Simulation summary

compound; space group; case; method; result
HfLa7Ni8O32; P1; -; r2SCAN+U; atomic volume 12 Å3/atom
Co18Ni14IrCu11; R-3m; -; DFT (r2SCAN); formation enthalpy 0.0 eV/atom
HfTiO4; P2/c; (111) surface; the study of adsorption in HSE06+D4 (starting from r2SCAN's structures); adsorption energy of hydrogen from HSE06 with the D4 dispersion correction -0.07 eV
BNbW; Cmcm; -; DFT (r2SCAN); magnetic moment per atom 0.0 μ_B/atom